DFT results

| Crystal | Symmetry | Theory | Result | measured |
|---|---|---|---|---|
| NdIrPt2Be2 | Pmma | r2SCAN+rVV10, from the Fermi surface | average Drude plasma frequency 5.29 eV | - |
| MgGa2Br8 | C2/m | r2SCAN+rVV10 | average sound velocity v_m 1.26 km s⁻¹; maximum sound velocity over all directions 3.21 km s⁻¹; minimum acoustic velocity v_min over all propagation directions 0.63 km s⁻¹; Z_ac (polycrystalline) 8.6 MRayl; minimum lattice thermal conductivity at room temperature (Cahill model) 0.26 W m⁻¹ K⁻¹ | - |
| anhydrous lithium hydroxide | P4/nmm | the Bethe-Salpeter equation (on r2SCAN's bands) | total oscillator strength per unit volume of the lowest-energy bright exciton 4.70 per nm³; energy of the lowest singlet exciton relative to the lowest triplet 271.7 meV; lowest singlet exciton binding energy from the Bethe–Salpeter equation 1.537 eV; splitting between the lowest singlet and the lowest bright exciton 0.000 meV | - |
| Ca2ZnN2 | I4/mmm | r2SCAN+rVV10 | net magnetic moment μ 0.0 μB per atom | - |
| ThPaC2 | R-3m | DFT (r2SCAN) | fully quasi-harmonic mean linear thermal expansivity at room temperature computed with r2SCAN 6.3 ppm/K; fraction of the positive thermal expansion cancelled by negative-Grüneisen phonons at room temperature (r2SCAN) 0.0 % | - |
| ReP3 | Pnma | DFT (r2SCAN) | ρ 7.47 g/cm3; E_compound − E_competing phases 13 meV/atom; energy of cohesion 4.84 eV/atom | ReP3 (phase not stated): density = 7.3 g/cm³ (pycnometer) |
| LaB2N | Cmmm | DFT (r2SCAN) | ρ 5.85 g/cm3; energy of cohesion 6.26 eV/atom; D(E_F) 0.19 per eV per atom | - |
| BaNiO2 | Cmcm | DFT (r2SCAN) | ρ 5.46 g/cm3; energy of cohesion 5.11 eV/atom | - |